Computed values

| Formula | Symmetry | Case | Method | Remark | Formation energy [eV] |
|---|---|---|---|---|---|
| magnesium beryllium selenide (MgBeSe2) | Cm, no. 8 | neutral selenium vacancy defect (Vac_Se) (next to 2 Be), 48 atoms per supercell, pure elements as reference | SG4 | - | 3.77 |
| Ni7GaP2 | I4/mmm | neutral Ni vacancy (12-fold site), 50-atom cell, from the pure elements | DFT-PBEsol | - | 1.11 |
| titanium phosphide (Ti4P3) | I-43d, no. 220 | neutral nitrogen interstitial (N_i), 28-atom host supercell, P-rich regime | SevenNet-0 (machine-learned potential) | - | 0.09 |
| SrYAl4 | F-43m | neutral Sr vacancy, 24-atom cell, from the pure elements | DFT-PBEsol | - | 1.70 |
| BPSe4 | I-4, no. 82 | neutral antisite selenium on the boron sublattice (Se_B), 30 atoms per supercell, pure elements as reference | DFT-PBEsol | - | 2.40 |
| vanadium cobalt germanide (VCo6Ge) | P4/mmm, no. 123 | neutral vanadium vacancy defect (Va_V), 32 atoms per supercell, pure elements as reference | DFT-r2SCAN | doubtful | 2.09 |
| RuRhAlSi | F-43m | neutral Al vacancy, 32-atom cell, from the pure elements | DFT-r2SCAN | doubtful | 0.62 |
| Ru4Al3B2 | P4/mmm | neutral Al vacancy (next to 2 Al, 4 B and 8 Ru), 36-atom cell, from the pure elements | DFT-PBEsol | - | 2.59 |